Simulation summary

We ran rev-vdW-DF2 on an ordered monolayer of the phosphonic acid C4H11O3P (R-PO(OH)2 → RPO3* + H2, R = butyl) on clean molybdenum (110) surface (1-molecule cell, 3.58 molecules/nm²) (remark: this kind of calculation missed its lab check; such tilts were far too large) and found that its tail tilt angle θ from the surface normal is 51 °.
We ran DFT-r2SCAN on an H atom (neighbours Ga at 1.64 Å (which has 3 O), In at 2.11 Å (4 O); nearest O at 2.66 and 2.85 Å) at an O vacancy holding two H (charge +2; as one H on metal and a hydroxyl; the missing O was bonded to 1 In, 1 Ga and 1 Zn; nearest metals Ga at 1.8 Å, In at 2.1 Å, Zn at 2.6 Å, Ga at 3.1 Å and Zn at 3.8 Å) in low-density a-InGaZnO4 model with ρ = 4.75 g·cm⁻³ (remark: such values missed their lab check, which had only other elements; a learned potential made the glass) and found that its ²H NMR quadrupolar coupling parameter C_Q is 0.067 MHz and its electric field gradient asymmetry parameter is 0.14.
When the gas-phase dissociation As(OMe)2 → As(OMe) + OCH3 is calculated with ωB97M-V//ωB97X-D3(BJ) (remark: not checked against measurements), the BDE at 0 K is 3.01 eV.
When a Si atom (in SiH2; bonded to 2 H, and to 3 W of the surface) of the adsorbed product of the step SiH4 → SiH3* + H* on bare W(110) (coverage 0.88 per nm²) is calculated with PBEsol ΔSCF on r2SCAN+rVV10 geometries (remark: not checked against measurements; the product may have lower forms), the ΔBE(Si 2p3/2) vs. Si bonded to 4 H in gas-phase SiH4, after adding the work function Φ of the adsorbate-free surface is -2.42 eV.
We ran PBE0-D3(BJ)//ωB97X-D3(BJ) on gaseous MoCl3(OtBu)⁻ (quartet, anion of: (tert-butoxo)trichloromolybdenum) (remark: the doublet is spin-contaminated, so the true gap may differ much) and found that its electronic energy of the doublet relative to the quartet is 0.49 eV.
We ran transition-state theory on rev-vdW-DF2//r2SCAN+rVV10 on the reaction C2F3O2* + H* → CF3COOH at a full inhibitor layer of CF3COOH (bound by CF3COOH + OH* → C2O2F3* + H2O; 4.2 per nm²) on a-HfO2 with an OH site density of 6.7 sites/nm² (slab cell with a surface area of 1.19 nm²) (remark: r2SCAN+rVV10 missed its lab check on layers' densities and losses; an upper limit; one patch of a glass that a learned potential made) and found that its Arrhenius activation energy for the forward reaction (250 °C) is 1.48 eV and its log10 of the first-order rate constant of the forward reaction in s⁻¹ at 250 °C is -1.5.
We ran PBE0-D3(BJ)//ωB97X-D3(BJ) on the gas-phase dissociative electron attachment e⁻ + TaF5(NHMe2) → TaF4(NHMe2)⁻ (as loosely held pieces) + F (remark: not checked against measurements) and found that its thermochemical onset at 0 K is 5.29 eV.
We ran DFT-r2SCAN on polar orthorhombic (Pca21) Hf0.5Zr0.5O2 with Lu on 12.5% of the cation sites and Ta on 12.5% of the cation sites (at zero stress, one Hf12Zr12Lu4Ta4O64 SQS realization, spatially uniform switching, roles of polar and spacer layers exchanged) (remark: not checked against measurements) and found that its ΔE(reversed − initial), same dopant site occupancy is -6.1 meV per formula unit and its spontaneous polarisation along c, taken as half the switched charge is 51.4 μC/cm2.
When the band of the N-H stretch of NH bonded to Hf and Si (one mode per cell) at the reacting site after the step N-H* + HfCl4 → N-HfCl3* + HCl on NH2-terminated α-cristobalite SiO2(101) (4.9 NH2/nm²) (A_cell = 1.6 nm²) is calculated with r2SCAN+rVV10 (remark: one of several forms of this termination; the product may have lower forms), the average bond length for the stretching mode is 1.025 Å and the Cartesian interatomic force constant along the bond is 38.1 eV/Å².
We ran r2SCAN + SOC + Boltzmann transport with a constant mean free path on cubic Laves phase Al2Y (relaxed using the r2SCAN functional) (remark: the same calculation in r2SCAN missed its lab check) and found that its ordinary Hall coefficient for ω_cτ ≪ 1 at 295 K (R_H < 0 for electrons) is 2.21 ×10⁻¹⁰ m³/C.
When the V_O-2H complex in a-InGaO with In:Ga = 3:1 is calculated with DFT-HSE06 (remark: a learned potential made the glass; not checked against measurements; only 4 of 8 sites gave a value; a larger cell would probably lower r2SCAN's barrier at most sites), the standard deviation σ over sites of the smallest single-jump barrier from two H on metal atoms to molecular H2 in the 0 charge state is 0.11 eV.
When a Ga atom (neighbours O at 1.87, 1.88 and 1.90 Å; nearest metal Ga at 2.99 Å; 1.87 Å from the defect) with the most spin in its sphere at an O vacancy (charge +1; the missing O was bonded to 3 Ga; nearest metals Ga at 1.9 Å, Ga at 2.2 Å, Ga at 2.3 Å, Ga at 3.3 Å and Ga at 3.4 Å) in amorphous Ga2O3 is calculated with HSE06 on r2SCAN geometries (remark: not checked against measurements; a learned potential made the glass; this method's Ga and In couplings were 30 to 70% too small in two measured radicals; the isotropic part lacks core polarization; this form is never the stable one in HSE06), the ⁶⁹Ga isotropic hyperfine coupling constant is 3137 MHz, the principal hyperfine parameter A_ii(⁶⁹Ga), smallest by absolute value is 3058 MHz, the intermediate-magnitude principal component of the gallium-69 hyperfine interaction is 3059 MHz and the principal value of A(⁶⁹Ga) with the largest magnitude is 3295 MHz.
When a regular Si-Si bond near the nitrided SiO2/Si(001) interface (d = 1.1 Å into Si from interface 2, site coordinated by 1 O and 3 Si atoms) is calculated with TASK (remark: one site in one model; shallow levels aren't counted), the stable charge state throughout the Si band gap is 0.00 e.
We ran DFT (LDA) on zinc-blende Al0.67Sc0.33N co-doped with 2.08% Ca on the cation sublattice and 2.08% O on the anion sublattice (0 GPa, Al31Sc16CaN47O quasirandom supercell, single configuration) (remark: not checked against measurements) and found that its lattice parameter a is 4.510 Å.
When the band of the bend of SiH bonded to three C (2 modes per cell) at the reacting site before the step SiH2(g) + H* → SiH3* (at a surface Si atom at a step's edge; with very narrow terraces) on 4H-SiC(000-1) with bilayer steps and hydrogen termination (A_cell = 2.6 nm²) is calculated with r2SCAN+rVV10 (remark: less sure, as it couples to atoms that were held), the harmonic vibrational frequency (intensity-weighted average) is 816 cm-1 and the harmonic freq. (deuterated, H → D) is 615 cm-1.
We ran RPBE//r2SCAN+rVV10 on the reaction SiH3CH3(g) → SiH3* + CH3* (dissociative adsorption) at the two atoms of one dimer (bare Si and bare Si) on otherwise H-terminated Si(001)-(2×1) (lateral cell area of 2.36 nm²) (remark: r2SCAN+rVV10 missed its lab check on barriers) and found that its activation barrier from the adsorbed state is 1.22 eV, its transition-state energy relative to the separated reactants is 1.41 eV, its ΔE‡_rev is 3.10 eV and its ΔE‡_overall, largest rise from any state to a subsequent one is 1.41 eV.